We ran r2SCAN on Ba2Pd5Au12 (R-3m) and found that its avg. Im ε_inter for λ from 800 to 2500 nm is 26.
When Y3SiS2 (P-3m1) is calculated with r2SCAN, the avg. Im ε_inter for λ from 800 to 2500 nm is 8.5.
We ran r2SCAN on SrCa2Cu2Ge2 (R-3m) and found that its avg. Im ε_inter for λ from 800 to 2500 nm is 6.6.
When ZrPdCu2 (Pmmn) is calculated with r2SCAN, the avg. Im ε_inter for λ from 800 to 2500 nm is 29.
We ran r2SCAN on Hf5Si4 (P63/mcm) and found that its avg. Im ε_inter for λ from 800 to 2500 nm is 28.
We ran r2SCAN on Pd5TlP (P4/mmm) and found that its avg. Im ε_inter for λ from 800 to 2500 nm is 45.
When ordered Hf₀.₅Zr₀.₅Sn₂ (Amm2, No. 38) is calculated with r2SCAN, the avg. Im ε_inter for λ from 800 to 2500 nm is 35.
We ran r2SCAN on Ti₅AlSb₂ (I4/mcm, No. 140) and found that its avg. Im ε_inter for λ from 800 to 2500 nm is 37.
When Co₂Ni₃Ir (Cmmm, No. 65) is calculated with r2SCAN, the avg. Im ε_inter for λ from 800 to 2500 nm is 48.
When HfTiZn (P4/nmm, No. 129) is calculated with r2SCAN, the avg. Im ε_inter for λ from 800 to 2500 nm is 24.
When La₂AlSn (Amm2, No. 38) is calculated with r2SCAN, the avg. Im ε_inter for λ from 800 to 2500 nm is 17.
We ran r2SCAN on Mg₄Pd₁₅Te (P4/mmm, No. 123) and found that its avg. Im ε_inter for λ from 800 to 2500 nm is 46.
When LaCoNiAs₂ (P4/nmm, No. 129) is calculated with r2SCAN, the avg. Im ε_inter for λ from 800 to 2500 nm is 28.
When Zr₆BBi₂ (P6̄2m, No. 189) is calculated with r2SCAN, the avg. Im ε_inter for λ from 800 to 2500 nm is 34.
We ran r2SCAN on Y3Ag4Ge4 (Immm) and found that its avg. Im ε_inter for λ from 800 to 2500 nm is 18.
When HfNiRh₂ (P4/mmm, No. 123) is calculated with r2SCAN, the avg. Im ε_inter for λ from 800 to 2500 nm is 32.